First-principles data

C4F12P2 (P-1) / HSE06+D3(BJ) / mean atomic volume 14.4 A^3/atom
ZrNb2Pd3Zn6 (Imm2) / DFT (PBEsol) / mean atomic volume 15.1 A^3/atom
V3InC2 (vanadium indium carbide) (P63/mmc) / optB86b-vdW / mean atomic volume 11.8 A^3/atom
KTlSn2Br6 (potassium thallium tin bromide) (R3) / vdW-DF-cx (remark: doubtful: it relaxed to a cell whose proportions differ from the given one's by over 8%) / mean atomic volume 36.4 A^3/atom